Computed values

At the GGA-PBEsol level, the V_Ga⁰ defect in Zr₄GaC₂ (Cmcm) (periodic cell with 42 atoms) shows a D(E) averaged from about 0.4 eV below to about 0.4 eV above E_F of 0.583 states/eV per atom.